DFT results

hydrogen interstitial defect in a-In-Zn-O, In/Zn = 1/2; HSE06 (relaxed in HSE06) (remark: a learned potential made the glass; not checked against measurements; leaves out levels buried in the valence band; some of its traps are shallow in r2SCAN, and may ionise in a larger cell); standard deviation over sites of the filled Kohn-Sham defect level (charge -1, as a hydroxyl beside two trapped electrons) 0.36 eV
an O vacancy in amorphous InGaZnO4 (cooled at 3 K/ps); HSE06 (relaxed in HSE06) (remark: a learned potential made the glass; probably too shallow; leaves out levels buried in the valence band; some of its traps are shallow in r2SCAN, and may ionise in a larger cell); σ_sites of the occupied KS defect level, charge 0 0.34 eV
interstitial H in amorphous In-Ga-Zn oxide (In:Ga:Zn = 5:1:3); HISS (remark: a learned potential made the glass; not checked against measurements; leaves out levels buried in the valence band; some of its traps are shallow in r2SCAN, and may ionise in a larger cell); standard deviation over sites of the filled Kohn-Sham defect level (charge -1, as a hydroxyl beside two trapped electrons) 0.44 eV
single H substituting for one O in amorphous In–Zn oxide of composition In:Zn = 1:5; HISS (remark: a learned potential made the glass; not checked against measurements; leaves out levels buried in the valence band; some of its traps are shallow in r2SCAN, and may ionise in a larger cell); σ_sites of the occupied KS defect level, charge -1 0.44 eV
H interstitial in amorphous In-Ga-Zn-O (In:Ga:Zn = 4:2:3); HSE06 (relaxed in HSE06) (remark: a learned potential made the glass; not checked against measurements; leaves out levels buried in the valence band; some of its traps are shallow in r2SCAN, and may ionise in a larger cell); standard deviation over sites of the filled Kohn-Sham defect level (charge -1, as a hydroxyl beside two trapped electrons) 0.35 eV
oxygen vacancy (V_O) in amorphous indium gallium zinc oxide with In:Ga:Zn = 2:1:3; HISS (remark: a learned potential made the glass; leaves out levels buried in the valence band; some of its traps are shallow in r2SCAN, and may ionise in a larger cell); σ_sites of the occupied KS defect level, charge 0 0.49 eV
V_O in a-Ga-Zn-O (Ga:Zn = 1:5); r2SCAN (remark: a learned potential made the glass; probably too shallow; leaves out levels buried in the valence band); σ_sites of the occupied KS defect level, charge 0 0.28 eV
H interstitial in amorphous In-Ga-Zn-O (In:Ga:Zn = 3:2:1); HSE06 (remark: a learned potential made the glass; not checked against measurements; leaves out levels buried in the valence band; some of its traps are shallow in r2SCAN, and may ionise in a larger cell); standard deviation over sites of the filled Kohn-Sham defect level (charge -1, as a hydroxyl beside two trapped electrons) 0.36 eV
hydrogen interstitial defect in a-In-Ga-O, In/Ga = 1/1; HISS (remark: a learned potential made the glass; not checked against measurements; leaves out levels buried in the valence band; some of its traps are shallow in r2SCAN, and may ionise in a larger cell); standard deviation over sites of the filled Kohn-Sham defect level (charge -1, as a hydroxyl beside two trapped electrons) 0.47 eV
oxygen vacancy (V_O) in amorphous indium gallium zinc oxide with In:Ga:Zn = 3:1:2; DD-PBE0 (remark: a learned potential made the glass; may be too deep; leaves out levels buried in the valence band; some of its traps are shallow in r2SCAN, and may ionise in a larger cell); σ_sites of the occupied KS defect level, charge 0 0.42 eV
interstitial H in amorphous In-Ga-Zn oxide (In:Ga:Zn = 10:1:1); r2SCAN (remark: a learned potential made the glass; not checked against measurements; leaves out levels buried in the valence band; some of its traps are shallow in r2SCAN, and may ionise in a larger cell); standard deviation over sites of the filled Kohn-Sham defect level (charge -1, as a hydroxyl beside two trapped electrons) 0.28 eV
V_O in a-In-Ga-O (In:Ga = 1:5); r2SCAN (remark: a learned potential made the glass; probably too shallow; leaves out levels buried in the valence band); σ_sites of the occupied KS defect level, charge 0 0.35 eV
an O vacancy in amorphous In-Ga-Zn oxide (In:Ga:Zn = 1:3:2); HSE06 (remark: a learned potential made the glass; probably too shallow; leaves out levels buried in the valence band); σ_sites of the occupied KS defect level, charge 0 0.27 eV